DFT-PBEsol gives Ir$_2$Si [Pnma] a density of states within about 0.4 eV of the Fermi level of 0.487 states/eV per atom.
DFT-HSE06 gives Y3PSb2 [I4/mmm] a density of states within about 0.4 eV of the Fermi level of 0.096 states/eV per atom.
SCAN gives Cs$_2$MoI$_6$ [P$\bar{3}$m1] a density of states within about 0.4 eV of the Fermi level of 0.578 states/eV per atom, a spin polarisation near the Fermi level of 65.03 % and a largest spin moment on one atom of 1.990 μB.
rVV10 predicts that ScCoC$_2$ [Amm2] has a density of states within about 0.4 eV of the Fermi level of 0.436 states/eV per atom.